First-principles data

| Crystal | System | Functional | Result |
|---|---|---|---|
| gaseous InH(NMe3) | name: hydrido(trimethylamine)indium | ωB97M-V//ωB97X-D3(BJ) | In 5p share of the orbital emptied by vertical ionization 36 %; In 5s share of the orbital emptied by vertical ionization 30 %; H 1s share of the orbital emptied by vertical ionization 26 %; share of the orbital emptied by vertical ionization that lies outside the free atoms' occupied shells 4 %; root-mean-square radius of the orbital emptied by vertical ionization 2.0 Å |
| gaseous InMe2(OH2) | name: aquadimethylindium | ωB97M-V//ωB97X-D3(BJ) | In 5p share of the orbital emptied by vertical ionization 39 %; In 5s share of the orbital emptied by vertical ionization 27 %; C 2p share of the orbital emptied by vertical ionization 19 %; H 1s share of the orbital emptied by vertical ionization 4 %; share of the orbital emptied by vertical ionization that lies outside the free atoms' occupied shells 7 %; root-mean-square radius of the orbital emptied by vertical ionization 2.0 Å |